Calculated properties

* unsupported 6-cation-layer ZrO2 (-111) slab cleaved from the monoclinic P21/c phase, clean surfaces, 1 Zn substituting for Zr and 1 O vacancy per 44 Å² cell, dopants in the central layers: LDA on r2SCAN+rVV10 geometries (remark: not checked against measurements) Zn incorporation energy (source: wurtzite ZnO, sink: monoclinic ZrO2) 2.332 eV per Zn, abs. change in face-to-face E_vac offset (doped vs. undoped) 0.37 eV